Calculated properties

| Compound | Space group | Theory | Formation energy [eV per atom] | measured |
|---|---|---|---|---|
| Bi₂S₃ | R3̄m, rhombohedral | r²SCAN+rVV10 | -0.42 | Bi2S3 (bismuthinite, Pnma): formation enthalpy = -143.1 kJ/mol |
| CaB₂C₄ | Ama2, orthorhombic | r²SCAN | -0.32 | - |
| Cd₂In₄Bi | P1̄, triclinic | r²SCAN | 0.04 | - |
| BiRe4S8Br2 | P-1 | vdW-DF-cx | -0.59 | - |